We ran HSE06 on RbLiS [P-6m2, #187] and found that its calculated minimum direct band gap is 3.534 eV. We ran r²SCAN on InAl$_2$N$_3$ [P3m1, #156] (P = 3 GPa) and found that its cell parameter a is 3.208 Å, its c is 7.987 Å, its crystal density is 4.917 g/cm3, its mean nearest-neighbour distance is 1.909 Å, its minimum distance from Al to its nearest neighbors is 1.844 Å and its longest Al bond length in the first coordination shell is 1.946 Å. When RbNaAuSb [Ama2, #40] is calculated with r2SCAN+D4, the E$_f$ is -0.48 eV/atom. When Sr$_2$CuGe [R3m, #160] is calculated with r²SCAN, the crystal density is 3.917 g/cm3, the mean nearest-neighbour distance is 2.855 Å, the cell parameter a is 4.322 Å, the c is 24.48 Å and the average distance from the Cu site to its 3 nearest neighbors is 2.495 Å. We ran r²SCAN on NiCoSi2 [P21] and found that its density of states within about 0.2 eV of the Fermi energy is 0.388 states/eV per atom. When BaAl2AgSi [I4mm] is calculated with PET-OMAD-S (machine-learned potential), the shear modulus (VRH average) is 39.54 GPa, the modulus of elasticity (Hill average) is 97.89 GPa, the single-crystal elastic constant C11 is 101.7 GPa, the single-crystal elastic constant C12 is 41.92 GPa, the single-crystal elastic constant C13 is 43.87 GPa and the single-crystal elastic constant C33 is 97.28 GPa. When Ba2WMoO8 [I-4] is calculated with r2SCANh, the V/N is 16.7 Å³ per atom. We ran r²SCAN on NbFePtPd [I-4m2, #119] (lattice fixed to that of VFePtPd) and found that its net magnetic moment μ is 0.48 μB per atom. When SrPbBr4 [P4/mmm] is calculated with PET-OMAD-S (machine-learned potential), the V/N is 32.2 Å³ per atom. We ran rVV10 on Sb$_2$As$_2$TeSe$_5$ [Cm, #8] and found that its V/N is 28.1 Å³ per atom. When SrMgIn$_4$Pd$_2$ [Immm, #71] is calculated with r²SCAN, the E$_f$ is -0.60 eV/atom. When NbPt$_3$ [Pm-3m, #221] is calculated with PET-OMAD-S (machine-learned potential), the E$_f$ is -0.53 eV/atom. When MoNi$_2$Si$_2$ [P4/mbm, #127] is calculated with PET-OMat-S (machine-learned potential) (remark: without LO-TO splitting), the ω$_{max}$(Γ) is 412 cm-1. When SrCa$_2$As$_2$ [P-3m1, #164] is calculated with r²SCAN, the calculated minimum direct band gap is 2.287 eV. When Ni$_3$InAl$_2$ [P4/mmm, #123] is calculated with LDA (VWN), the density of states within about 0.2 eV of the Fermi energy is 0.367 states/eV per atom. We ran r²SCAN on Zr$_2$AuAg [P4mm, #99] and found that its calculated electronic band gap is 0.00 eV. When Hg$_4$TeSe$_3$ [P-43m, #215] is calculated with r²SCAN, the V/N is 31.0 Å³ per atom. We ran PBEsol on Pb3SnSSe3 [Cm] and found that its shear modulus (VRH average) is 30.63 GPa, its modulus of elasticity (Hill average) is 77.50 GPa, its ν$_H$ is 0.265, its polycrystalline longitudinal sound velocity is 3.526 km/s, its polycrystalline transverse sound velocity is 1.994 km/s and its Debye temperature from elastic constants is 219.5 K. We ran PBEsol on MgAgBi [P4/nmm] and found that its min. optical phonon freq. at Γ (imag. as negative) is 37.34 cm-1. We ran MACE-MPA-0 (machine-learned potential) on cubic perovskite BaMoO3 [Pm-3m] and found that its V/N is 14.3 Å³ per atom. When BeZnS2 [P-4m2] is calculated with PET-MAD-S 1.6 (machine-learned potential), the E$_f$ is -1.12 eV/atom. We ran PBEsol on Ga$_2$Al$_3$N$_5$ [R3m, #160] and found that its polycrystalline transverse sound velocity is 5.047 km/s and its Debye temperature from elastic constants is 754.6 K. When N$_4$S$_5$ [P2$_1$, #4] is calculated with r2SCAN+D3(BJ) (remark: without LO-TO splitting), the ω$_{max}$(Γ) is 1469 cm-1. When trigonal PdZnSb2 [P-3m1, #164] is calculated with PBEsol, the V/N is 21.1 Å³ per atom.